metathesis reaction GeH2Cl2 + SiH4 → GeH3Cl + SiH3Cl in the gas phase / transition-state theory with Eckart tunneling on PBE0-D3(BJ)//ωB97X-D3(BJ) (remark: not checked against measurements) / decadic logarithm of the reaction rate constant in cm³ per molecule per second at 100 °C in the high-pressure limit -33.8 / decadic logarithm of the reaction rate constant in cm³ per molecule per second at 200 °C in the high-pressure limit -29.3 / decadic logarithm of the reaction rate constant in cm³ per molecule per second at 300 °C in the high-pressure limit -26.4 / decadic logarithm of the reaction rate constant in cm³ per molecule per second at 400 °C in the high-pressure limit -24.3
the gas-phase protolysis Rh(EtCp)(chd) + HCl → Rh(chd)Cl + EtCpH, EtCpH: 1-ethylcyclopentadiene, chd: 1,3-cyclohexadiene / transition-state theory with Eckart tunneling on PBE0-D3(BJ)//ωB97X-D3(BJ) (remark: the same calculation in ωB97M-V missed its lab check on rates) / decadic logarithm of the reaction rate constant in cm³ per molecule per second at 100 °C in the high-pressure limit -24.4 / decadic logarithm of the reaction rate constant in cm³ per molecule per second at 200 °C in the high-pressure limit -22.1 / decadic logarithm of the reaction rate constant in cm³ per molecule per second at 300 °C in the high-pressure limit -20.6 / decadic logarithm of the reaction rate constant in cm³ per molecule per second at 400 °C in the high-pressure limit -19.5
metathesis reaction RuF5 + GeH4 → RuHF4 + GeH3F in the gas phase / transition-state theory with Eckart tunneling on r2SCAN-D4//ωB97X-D3(BJ) (remark: not checked against measurements; overstated, as the saddle lies below the reactants) / decadic logarithm of the reaction rate constant in cm³ per molecule per second at 100 °C in the high-pressure limit -9.5 / decadic logarithm of the reaction rate constant in cm³ per molecule per second at 200 °C in the high-pressure limit -9.6 / decadic logarithm of the reaction rate constant in cm³ per molecule per second at 300 °C in the high-pressure limit -9.9 / decadic logarithm of the reaction rate constant in cm³ per molecule per second at 400 °C in the high-pressure limit -10.3
reaction of SiH2I2 with CH3C(O)OH to form SiHI2OC(CH3)(O) and H2 in the gas phase / transition-state theory with Eckart tunneling on r2SCAN-D4//ωB97X-D3(BJ) (remark: the same calculation in ωB97M-V missed its lab check on rates) / decadic logarithm of the reaction rate constant in cm³ per molecule per second at 100 °C in the high-pressure limit -22.4 / decadic logarithm of the reaction rate constant in cm³ per molecule per second at 200 °C in the high-pressure limit -21.0 / decadic logarithm of the reaction rate constant in cm³ per molecule per second at 300 °C in the high-pressure limit -20.0 / decadic logarithm of the reaction rate constant in cm³ per molecule per second at 400 °C in the high-pressure limit -19.3
vapor-phase SiF2 insertion into a bond of SiH2I2 producing SiH2ISiF2I / transition-state theory with Eckart tunneling on r2SCAN-D4//ωB97X-D3(BJ) (remark: the same calculation in ωB97M-V missed its lab check on rates; may be far slower at low pressure) / decadic logarithm of the reaction rate constant in cm³ per molecule per second at 100 °C in the high-pressure limit -18.6 / decadic logarithm of the reaction rate constant in cm³ per molecule per second at 200 °C in the high-pressure limit -17.7 / decadic logarithm of the reaction rate constant in cm³ per molecule per second at 300 °C in the high-pressure limit -17.1 / decadic logarithm of the reaction rate constant in cm³ per molecule per second at 400 °C in the high-pressure limit -16.7
the gas-phase protolysis VCl4 + (CH3)2NNH2 → V(CH3N(CH3)NH)Cl3 + HCl / transition-state theory with Eckart tunneling on PBE0-D3(BJ)//ωB97X-D3(BJ) (remark: the same calculation in ωB97M-V missed its lab check on rates; overstated, as the saddle lies below the reactants) / decadic logarithm of the reaction rate constant in cm³ per molecule per second at 100 °C in the high-pressure limit -11.6 / decadic logarithm of the reaction rate constant in cm³ per molecule per second at 200 °C in the high-pressure limit -12.3 / decadic logarithm of the reaction rate constant in cm³ per molecule per second at 300 °C in the high-pressure limit -12.7 / decadic logarithm of the reaction rate constant in cm³ per molecule per second at 400 °C in the high-pressure limit -13.0
gas-phase ligand exchange TiCpCl3 + Al(CH3)3 → Ti(CH3)Cl3 + Al(CH3)2Cp / transition-state theory with Eckart tunneling on ωB97M-V//ωB97X-D3(BJ) (remark: not checked against measurements; a lower saddle may exist) / decadic logarithm of the reaction rate constant in cm³ per molecule per second at 100 °C in the high-pressure limit -39.9 / decadic logarithm of the reaction rate constant in cm³ per molecule per second at 200 °C in the high-pressure limit -35.0 / decadic logarithm of the reaction rate constant in cm³ per molecule per second at 300 °C in the high-pressure limit -31.7 / decadic logarithm of the reaction rate constant in cm³ per molecule per second at 400 °C in the high-pressure limit -29.4
metathesis reaction ReF6 + TiCl4 → ReClF5 + TiCl3F in the gas phase / transition-state theory with Eckart tunneling on r2SCAN-D4//ωB97X-D3(BJ) (remark: not checked against measurements; strong spin-orbit coupling is left out) / decadic logarithm of the reaction rate constant in cm³ per molecule per second at 100 °C in the high-pressure limit -22.5 / decadic logarithm of the reaction rate constant in cm³ per molecule per second at 200 °C in the high-pressure limit -20.9 / decadic logarithm of the reaction rate constant in cm³ per molecule per second at 300 °C in the high-pressure limit -19.9 / decadic logarithm of the reaction rate constant in cm³ per molecule per second at 400 °C in the high-pressure limit -19.2
reaction of MoBr4 with HCOOH to form Mo(HCOO)Br3 and HBr in the gas phase / transition-state theory with Eckart tunneling on r2SCAN-D4//ωB97X-D3(BJ) (remark: the same calculation in ωB97M-V missed its lab check on rates) / decadic logarithm of the reaction rate constant in cm³ per molecule per second at 100 °C in the high-pressure limit -19.0 / decadic logarithm of the reaction rate constant in cm³ per molecule per second at 200 °C in the high-pressure limit -17.8 / decadic logarithm of the reaction rate constant in cm³ per molecule per second at 300 °C in the high-pressure limit -17.0 / decadic logarithm of the reaction rate constant in cm³ per molecule per second at 400 °C in the high-pressure limit -16.4
gas-phase silylation Mo(CH2CHCH2)Cp(CO)2 + Si2Cl6 → Mo(SiCl3)Cp(CO)2 + SiCl3CH2CHCH2 / transition-state theory with Eckart tunneling on ωB97M-V//ωB97X-D3(BJ) (remark: not checked against measurements) / decadic logarithm of the reaction rate constant in cm³ per molecule per second at 100 °C in the high-pressure limit -39.0 / decadic logarithm of the reaction rate constant in cm³ per molecule per second at 200 °C in the high-pressure limit -34.2 / decadic logarithm of the reaction rate constant in cm³ per molecule per second at 300 °C in the high-pressure limit -31.1 / decadic logarithm of the reaction rate constant in cm³ per molecule per second at 400 °C in the high-pressure limit -28.9
reaction of TiBr2I2 with HI to form TiBrI3 and HBr in the gas phase / transition-state theory with Eckart tunneling on PW6B95-D3(BJ)//ωB97X-D3(BJ) (remark: the same calculation in ωB97M-V missed its lab check on rates) / decadic logarithm of the reaction rate constant in cm³ per molecule per second at 100 °C in the high-pressure limit -20.9 / decadic logarithm of the reaction rate constant in cm³ per molecule per second at 200 °C in the high-pressure limit -19.2 / decadic logarithm of the reaction rate constant in cm³ per molecule per second at 300 °C in the high-pressure limit -18.1 / decadic logarithm of the reaction rate constant in cm³ per molecule per second at 400 °C in the high-pressure limit -17.3
metathesis reaction Al(CH3)2Cl + BBr3 → Al(CH3)BrCl + BBr2CH3 in the gas phase / transition-state theory with Eckart tunneling on ωB97M-V//ωB97X-D3(BJ) (remark: not checked against measurements) / decadic logarithm of the reaction rate constant in cm³ per molecule per second at 100 °C in the high-pressure limit -17.4 / decadic logarithm of the reaction rate constant in cm³ per molecule per second at 200 °C in the high-pressure limit -17.0 / decadic logarithm of the reaction rate constant in cm³ per molecule per second at 300 °C in the high-pressure limit -16.7 / decadic logarithm of the reaction rate constant in cm³ per molecule per second at 400 °C in the high-pressure limit -16.4
gas-phase protolysis Cu(P(CH3)3)Cp + HI → Cu(P(CH3)3)I + CpH / transition-state theory with Eckart tunneling on r2SCAN-D4//ωB97X-D3(BJ) (remark: the same calculation in ωB97M-V missed its lab check on rates) / decadic logarithm of the reaction rate constant in cm³ per molecule per second at 100 °C in the high-pressure limit -14.5 / decadic logarithm of the reaction rate constant in cm³ per molecule per second at 200 °C in the high-pressure limit -14.4 / decadic logarithm of the reaction rate constant in cm³ per molecule per second at 300 °C in the high-pressure limit -14.3 / decadic logarithm of the reaction rate constant in cm³ per molecule per second at 400 °C in the high-pressure limit -14.2
reaction of BClI2 with HI to form BI3 and HCl in the gas phase / transition-state theory with Eckart tunneling on PBE0-D3(BJ)//ωB97X-D3(BJ) (remark: the same calculation in ωB97M-V missed its lab check on rates) / decadic logarithm of the reaction rate constant in cm³ per molecule per second at 100 °C in the high-pressure limit -25.1 / decadic logarithm of the reaction rate constant in cm³ per molecule per second at 200 °C in the high-pressure limit -22.7 / decadic logarithm of the reaction rate constant in cm³ per molecule per second at 300 °C in the high-pressure limit -21.0 / decadic logarithm of the reaction rate constant in cm³ per molecule per second at 400 °C in the high-pressure limit -19.9
reaction of Ti(CH3)Cl3 with CH3OH to form Ti(CH3O)Cl3 and CH4 in the gas phase / transition-state theory with Eckart tunneling on ωB97M-V//ωB97X-D3(BJ) (remark: this method missed its lab check on rates) / decadic logarithm of the reaction rate constant in cm³ per molecule per second at 100 °C in the high-pressure limit -20.2 / decadic logarithm of the reaction rate constant in cm³ per molecule per second at 200 °C in the high-pressure limit -19.1 / decadic logarithm of the reaction rate constant in cm³ per molecule per second at 300 °C in the high-pressure limit -18.3 / decadic logarithm of the reaction rate constant in cm³ per molecule per second at 400 °C in the high-pressure limit -17.7
reaction of In(CH3)3 with CH3CH2OH to form In(CH3CH2O)(CH3)2 and CH4 in the gas phase / transition-state theory with Eckart tunneling on PBE0-D3(BJ)//ωB97X-D3(BJ) (remark: the same calculation in ωB97M-V missed its lab check on rates) / decadic logarithm of the reaction rate constant in cm³ per molecule per second at 100 °C in the high-pressure limit -18.4 / decadic logarithm of the reaction rate constant in cm³ per molecule per second at 200 °C in the high-pressure limit -17.8 / decadic logarithm of the reaction rate constant in cm³ per molecule per second at 300 °C in the high-pressure limit -17.3 / decadic logarithm of the reaction rate constant in cm³ per molecule per second at 400 °C in the high-pressure limit -16.9
gas-phase protolysis WHCp2I + HI → WCp2I2 + H2 / transition-state theory with Eckart tunneling on PBE0-D3(BJ)//ωB97X-D3(BJ) (remark: the same calculation in ωB97M-V missed its lab check on rates) / decadic logarithm of the reaction rate constant in cm³ per molecule per second at 100 °C in the high-pressure limit -28.8 / decadic logarithm of the reaction rate constant in cm³ per molecule per second at 200 °C in the high-pressure limit -25.4 / decadic logarithm of the reaction rate constant in cm³ per molecule per second at 300 °C in the high-pressure limit -23.2 / decadic logarithm of the reaction rate constant in cm³ per molecule per second at 400 °C in the high-pressure limit -21.6
metathesis reaction Nb(C2H5)F4 + Zn(C2H5)2 → Nb(C2H5)2F3 + Zn(C2H5)F in the gas phase / transition-state theory with Eckart tunneling on ωB97M-V//ωB97X-D3(BJ) (remark: not checked against measurements; overstated, as the saddle lies below the reactants) / decadic logarithm of the reaction rate constant in cm³ per molecule per second at 100 °C in the high-pressure limit -16.6 / decadic logarithm of the reaction rate constant in cm³ per molecule per second at 200 °C in the high-pressure limit -15.4 / decadic logarithm of the reaction rate constant in cm³ per molecule per second at 300 °C in the high-pressure limit -15.3 / decadic logarithm of the reaction rate constant in cm³ per molecule per second at 400 °C in the high-pressure limit -15.3
the gas-phase protolysis WBr5 + HCOOH → W(HCOO)Br4 + HBr / transition-state theory with Eckart tunneling on PW6B95-D3(BJ)//ωB97X-D3(BJ) (remark: the same calculation in ωB97M-V missed its lab check on rates; strong spin-orbit coupling is left out) / decadic logarithm of the reaction rate constant in cm³ per molecule per second at 100 °C in the high-pressure limit -16.5 / decadic logarithm of the reaction rate constant in cm³ per molecule per second at 200 °C in the high-pressure limit -16.1 / decadic logarithm of the reaction rate constant in cm³ per molecule per second at 300 °C in the high-pressure limit -15.8 / decadic logarithm of the reaction rate constant in cm³ per molecule per second at 400 °C in the high-pressure limit -15.5
formation of IrH(CH3O)Cl3 from IrCl3 and CH3OH by gas-phase oxidative addition / transition-state theory with Eckart tunneling on CCSD(T)//ωB97X-D3(BJ) (remark: the same calculation in ωB97M-V missed its lab check on rates; may be far slower at low pressure; the pair may be trapped as a complex; strong spin-orbit coupling is left out; its basis overbinds saddles with such heavy atoms, so the barrier is probably too low) / decadic logarithm of the reaction rate constant in cm³ per molecule per second at 100 °C in the high-pressure limit -20.8 / decadic logarithm of the reaction rate constant in cm³ per molecule per second at 200 °C in the high-pressure limit -19.6 / decadic logarithm of the reaction rate constant in cm³ per molecule per second at 300 °C in the high-pressure limit -18.6 / decadic logarithm of the reaction rate constant in cm³ per molecule per second at 400 °C in the high-pressure limit -17.9
the gas-phase ligand exchange Ti(N(CH3)2)2Cl2 + Si2H6 → TiH(N(CH3)2)2Cl + SiH3SiH2Cl / transition-state theory with Eckart tunneling on PW6B95-D3(BJ)//ωB97X-D3(BJ) (remark: not checked against measurements) / decadic logarithm of the reaction rate constant in cm³ per molecule per second at 100 °C in the high-pressure limit -30.6 / decadic logarithm of the reaction rate constant in cm³ per molecule per second at 200 °C in the high-pressure limit -27.4 / decadic logarithm of the reaction rate constant in cm³ per molecule per second at 300 °C in the high-pressure limit -25.3 / decadic logarithm of the reaction rate constant in cm³ per molecule per second at 400 °C in the high-pressure limit -23.7
ligand-exchange channel of the gas-phase IrCl(CO)3 + SiH3N(CH3)2 reaction leading to Ir(N(CH3)2)(CO)3 + SiH3Cl / transition-state theory with Eckart tunneling on ωB97M-V//ωB97X-D3(BJ) (remark: not checked against measurements) / decadic logarithm of the reaction rate constant in cm³ per molecule per second at 100 °C in the high-pressure limit -22.8 / decadic logarithm of the reaction rate constant in cm³ per molecule per second at 200 °C in the high-pressure limit -21.4 / decadic logarithm of the reaction rate constant in cm³ per molecule per second at 300 °C in the high-pressure limit -20.5 / decadic logarithm of the reaction rate constant in cm³ per molecule per second at 400 °C in the high-pressure limit -19.8
the gas-phase abstraction Zr(N(CH3)2)4 + CH3 → Zr(CH3NCH2)(N(CH3)2)3 + CH4 / transition-state theory with Eckart tunneling on PW6B95-D3(BJ)//ωB97X-D3(BJ) (remark: not checked against measurements) / decadic logarithm of the reaction rate constant in cm³ per molecule per second at 100 °C in the high-pressure limit -15.2 / decadic logarithm of the reaction rate constant in cm³ per molecule per second at 200 °C in the high-pressure limit -14.8 / decadic logarithm of the reaction rate constant in cm³ per molecule per second at 300 °C in the high-pressure limit -14.4 / decadic logarithm of the reaction rate constant in cm³ per molecule per second at 400 °C in the high-pressure limit -14.1
gas-phase addition Mo((CH3)3CN)2Cl2 + CH3OH → Mo((CH3)3CNH)((CH3)3CN)(CH3O)Cl2 / transition-state theory with Eckart tunneling on ωB97M-V//ωB97X-D3(BJ) (remark: not checked against measurements; may be far slower at low pressure) / decadic logarithm of the reaction rate constant in cm³ per molecule per second at 100 °C in the high-pressure limit -20.5 / decadic logarithm of the reaction rate constant in cm³ per molecule per second at 200 °C in the high-pressure limit -19.5 / decadic logarithm of the reaction rate constant in cm³ per molecule per second at 300 °C in the high-pressure limit -18.7 / decadic logarithm of the reaction rate constant in cm³ per molecule per second at 400 °C in the high-pressure limit -18.2
gas-phase ligand exchange Ir(Me-amd)(CO)2 + Al(CH3)3 → Ir(CH3)(CO)2 + Al(Me-amd)(CH3)2, Me-amd: N,N'-dimethylacetamidinate / transition-state theory with Eckart tunneling on r2SCAN-D4//ωB97X-D3(BJ) (remark: not checked against measurements; one step's saddle wasn't found in DFT; overstated, as the saddle lies below the reactants; the pair may be trapped as a complex) / decadic logarithm of the reaction rate constant in cm³ per molecule per second at 100 °C in the high-pressure limit -13.4 / decadic logarithm of the reaction rate constant in cm³ per molecule per second at 200 °C in the high-pressure limit -13.8 / decadic logarithm of the reaction rate constant in cm³ per molecule per second at 300 °C in the high-pressure limit -14.2 / decadic logarithm of the reaction rate constant in cm³ per molecule per second at 400 °C in the high-pressure limit -14.4
the gas-phase protolysis Pt(CH3)2(cod) + (CH3)3CNH2 → Pt((CH3)3CNH)(CH3)(cod) + CH4, cod: 1,5-cyclooctadiene / transition-state theory with Eckart tunneling on PW6B95-D3(BJ)//ωB97X-D3(BJ) (remark: the same calculation in ωB97M-V missed its lab check on rates) / decadic logarithm of the reaction rate constant in cm³ per molecule per second at 100 °C in the high-pressure limit -38.1 / decadic logarithm of the reaction rate constant in cm³ per molecule per second at 200 °C in the high-pressure limit -33.7 / decadic logarithm of the reaction rate constant in cm³ per molecule per second at 300 °C in the high-pressure limit -30.7 / decadic logarithm of the reaction rate constant in cm³ per molecule per second at 400 °C in the high-pressure limit -28.5
Rh(Me-amd)(CO)2(g) + NH2(g) → Rh(CH3NC(CH3)NCH2)(CO)2(g) + NH3(g), Me-amd: N,N'-dimethylacetamidinate / transition-state theory with Eckart tunneling on PW6B95-D3(BJ)//ωB97X-D3(BJ) (remark: not checked against measurements; overstated, as the saddle lies below the reactants) / decadic logarithm of the reaction rate constant in cm³ per molecule per second at 100 °C in the high-pressure limit -12.2 / decadic logarithm of the reaction rate constant in cm³ per molecule per second at 200 °C in the high-pressure limit -12.7 / decadic logarithm of the reaction rate constant in cm³ per molecule per second at 300 °C in the high-pressure limit -12.9 / decadic logarithm of the reaction rate constant in cm³ per molecule per second at 400 °C in the high-pressure limit -13.0
the gas-phase ligand exchange GaF3 + SiCl(CH3)3 → GaClF2 + SiF(CH3)3 / transition-state theory with Eckart tunneling on r2SCAN-D4//ωB97X-D3(BJ) (remark: not checked against measurements; overstated, as the saddle lies below the reactants) / decadic logarithm of the reaction rate constant in cm³ per molecule per second at 100 °C in the high-pressure limit -10.0 / decadic logarithm of the reaction rate constant in cm³ per molecule per second at 200 °C in the high-pressure limit -10.8 / decadic logarithm of the reaction rate constant in cm³ per molecule per second at 300 °C in the high-pressure limit -11.5 / decadic logarithm of the reaction rate constant in cm³ per molecule per second at 400 °C in the high-pressure limit -11.9
metathesis reaction SiCl(CH2CH3)2(CH3) + Zn(C2H5)2 → SiCl(CH2CH3)3 + Zn(C2H5)(CH3) in the gas phase / transition-state theory with Eckart tunneling on ωB97M-V//ωB97X-D3(BJ) (remark: not checked against measurements; a lower saddle may exist) / decadic logarithm of the reaction rate constant in cm³ per molecule per second at 100 °C in the high-pressure limit -42.1 / decadic logarithm of the reaction rate constant in cm³ per molecule per second at 200 °C in the high-pressure limit -36.8 / decadic logarithm of the reaction rate constant in cm³ per molecule per second at 300 °C in the high-pressure limit -33.4 / decadic logarithm of the reaction rate constant in cm³ per molecule per second at 400 °C in the high-pressure limit -31.0
metathesis reaction RhCl(CO)2 + GeH4 → RhH(CO)2 + GeH3Cl in the gas phase / transition-state theory with Eckart tunneling on PW6B95-D3(BJ)//ωB97X-D3(BJ) (remark: not checked against measurements; overstated, as the saddle lies below the reactants) / decadic logarithm of the reaction rate constant in cm³ per molecule per second at 100 °C in the high-pressure limit -10.8 / decadic logarithm of the reaction rate constant in cm³ per molecule per second at 200 °C in the high-pressure limit -10.7 / decadic logarithm of the reaction rate constant in cm³ per molecule per second at 300 °C in the high-pressure limit -11.0 / decadic logarithm of the reaction rate constant in cm³ per molecule per second at 400 °C in the high-pressure limit -11.3
the gas-phase ligand exchange RuOF4 + Zn(C2H5)2 → RuO(C2H5)F3 + Zn(C2H5)F / transition-state theory with Eckart tunneling on ωB97M-V//ωB97X-D3(BJ) (ωB97X-V for some structures) (remark: not checked against measurements; a lower saddle may exist; overstated, as the saddle lies below the reactants) / decadic logarithm of the reaction rate constant in cm³ per molecule per second at 100 °C in the high-pressure limit -13.5 / decadic logarithm of the reaction rate constant in cm³ per molecule per second at 200 °C in the high-pressure limit -13.9 / decadic logarithm of the reaction rate constant in cm³ per molecule per second at 300 °C in the high-pressure limit -14.0 / decadic logarithm of the reaction rate constant in cm³ per molecule per second at 400 °C in the high-pressure limit -14.1
formation of Si(OCH2)(OCH3)3 and NH3 from Si(OCH3)4 and NH2 via gas-phase abstraction / transition-state theory with Eckart tunneling on PW6B95-D3(BJ)//ωB97X-D3(BJ) / decadic logarithm of the reaction rate constant in cm³ per molecule per second at 100 °C in the high-pressure limit -15.1 / decadic logarithm of the reaction rate constant in cm³ per molecule per second at 200 °C in the high-pressure limit -14.7 / decadic logarithm of the reaction rate constant in cm³ per molecule per second at 300 °C in the high-pressure limit -14.4 / decadic logarithm of the reaction rate constant in cm³ per molecule per second at 400 °C in the high-pressure limit -14.2